Calculated properties

transition-state theory on optB88-vdW//r2SCAN+rVV10 gives the reaction C6H18NSi2* + H2 → SiMe3(NHSiMe3) + H* at a full inhibitor layer of hexamethyldisilazane (bound by SiMe3(NHSiMe3) → Si2C6H18N* + ½ H2; 1.9 per nm²) on pristine Ru(0001) (1.57 nm² supercell, gas pressure 10 Pa) (remark: r2SCAN+rVV10 missed its lab check on layers' densities and losses; a barrierless path may exist; a higher saddle may lie on the way) a log10 of the reverse rate constant in s⁻¹ (250 °C) of 5.4 and a log10 of the reaction probability per collision (250 °C) of -4.9.
transition-state theory on r2SCAN+rVV10 gives the reaction HfCp2Cl2 → Hf(C5H5)2Cl* + Cl* (HfCp2Cl2 = dichlorobis(cyclopentadienyl)hafnium) on bare cubic TaN(100), distorted (1.54 nm² cell, gas at 10 Pa) (remark: this method missed its lab check on sticking probabilities; a structure isn't fully relaxed; the ideal slab's distortion is peculiar to this cell) a log10 of the reverse rate constant in s⁻¹ (250 °C) of 7.0.
transition-state theory on optB88-vdW//r2SCAN+rVV10 predicts that the reaction Hf(NMe2)4 → C8H23HfN4* + H* (by C-H scission; Hf(NMe2)4 = tetrakis(dimethylamido)hafnium) at a full inhibitor layer of 1,3-diisopropylimidazol-2-ylidene (bound by IiPr → IiPr*; 1.3 per nm²), less one molecule per cell, on bare Cu(111) (1.48 nm² cell, gas at 10 Pa) (remark: not checked against measurements; an unconfirmed saddle; no path to this product was searched; with estimated vibrations) has a log10 of the reverse rate constant in s⁻¹ (250 °C) of 10.8.
transition-state theory on r2SCAN+rVV10 predicts that the reaction Mo(CO)6 → Mo(CO)5* + CO* at a full inhibitor layer of 1,3-dimethylimidazol-2-ylidene (bound by IMe → C5H7N2* + ½ H2; 3.4 per nm²) on TiN(100) (clean surface) (1.78 nm² supercell, gas pressure 10 Pa) (remark: not checked against measurements; a product has no bond to the surface, and might desorb; an unconfirmed saddle; its electronic state is in doubt; with estimated vibrations) has a log10 of the reverse rate constant in s⁻¹ (250 °C) of 9.5.
transition-state theory on rev-vdW-DF2//r2SCAN+rVV10 gives the reaction Ru(PhEt)(Et-chd) → Ru(PhEt)* + Et-chd (Ru(PhEt)(Et-chd) = (1-ethyl-1,4-cyclohexadiene)(ethylbenzene)ruthenium) on adsorbate-free amorphous Al2O3 (1.11 nm² supercell, gas pressure 10 Pa) (remark: this method missed its lab check on sticking probabilities; a higher saddle may lie on the way; a lower path may exist; crowded by its periodic images; one patch of a glass that a learned potential made; the saddle may be that of another motion) a log10 of the reverse rate constant in s⁻¹ (250 °C) of 5.7 and a log10 of the reaction probability per collision (250 °C) of -7.2.